DFT results

RPBE ΔSCF on r2SCAN+rVV10 geometries predicts that a surface Ru atom (bonded to H, 6 Al and 4 Ru, and to C of the adsorbate; 0.1 Å above the adsorbate-free surface's top heavy atom) beside intact adsorbed CoCp2 on bare RuAl(110) (coverage 1.00 per nm²) (remark: its lab check passed, but had no case like this; partly dissociated, with a bond stretched by over 18%; may be in another magnetic state; at best metastable, as a reacted form is lower) has a core-level Ru 3d5/2 binding-energy shift (relative to the substrate's own line) of 0.20 eV. r2SCAN ΔSCF on r2SCAN+rVV10 geometries predicts that a Ru atom (in O2Ru; bonded to 2 O, and to 3 W of the surface) of reacted RuO4 (split into O2Ru (on W) and 2 × O (on W)) on O(2×1)/W(110) with threefold-hollow adsorption at θ_O = 0.5 (surface concentration Γ = 0.88 nm⁻²) (remark: not checked against measurements; other products may be lower; less sure for a transition metal in a compound) has a core-level Ru 3d5/2 binding-energy shift (relative to Ru bonded to 4 O in gaseous RuO4, after adding the adsorbate-free surface's work function) of -11.46 eV, an initial-state part of the Ru 3d5/2 shift (relative to Ru bonded to 4 O in gaseous RuO4, after adding the adsorbate-free surface's work function) of -7.23 eV and a final-state (screening) part of the Ru 3d5/2 shift (relative to Ru bonded to 4 O in gaseous RuO4, after adding the adsorbate-free surface's work function) of -4.23 eV.